When GeMgN2 [R-3m, #166] is calculated with r2SCAN, the Debye characteristic temperature from elastic data is 850.5 K.

We ran HSE06 on CsScCdBr6 [P312] (remark: doubtful) and found that its direction-averaged hole mass m_h (harmonic mean) is 4.577 m_0.

We ran HSE06 on Cs2K2OI2 [I4/mmm] and found that its calculated direct gap E_g,dir is 2.632 eV.

We ran optB86b-vdW on Ag2MgHgF6 [R-3] (remark: doubtful) and found that its direction-averaged hole mass m_h (harmonic mean) is 8.454 m_0.

We ran r²SCAN+D3(BJ)-ATM+SOC on Al2Ga2InP5 [I-4m2, #119] (on the lattice of InGa2Al2As5) and found that its calculated direct gap E_g,dir is 1.461 eV.

When CsKSe [F-43m, #216] is calculated with r2SCAN, the lowest optical-branch frequency at the BZ center (negative for an imaginary mode) is 83.14 cm^-1, the orientation-averaged phonon thermal conductivity at 300 K is 0.687 W/m-K and the average lattice thermal conductivity of the isotopically pure crystal at 300 K is 0.687 W/m-K.

We ran r2SCAN on Ga3AlPAs3 [Amm2] (-0.75% biaxial strain in the (001) plane) and found that its energy difference ΔE with respect to the unstrained lattice is 1.021 meV/atom and its ⟨σ_∥⟩ (tension positive) is -0.994 GPa.

When MgO4S4Zn7 [Cm, #8] is calculated with r²SCAN+D4 (remark: doubtful), the direction-averaged hole mass m_h (harmonic mean) is 0.570 m_0.